Computed values

Li3Ag3F5Br (P3m1) / PBEsol / energy of formation: -1.75 eV/atom
PbSbS$_{2}$Br (C2/m), +2% uniaxial strain along [100], other dimensions held / PBEsol (remark: without LO-TO splitting) / top optical phonon: 288 cm-1
CoNi$_{2}$Mn (P2/m) / SevenNet-l3i5 (machine-learned potential) / lowest optical phonon at the zone centre (negative if imaginary): 103.8 cm⁻¹
Al$_{2}$CS (R3m), -2.4% biaxial strain in the (0001) plane / r2SCAN+D3(BJ) / mean electron mass: 0.33 m_e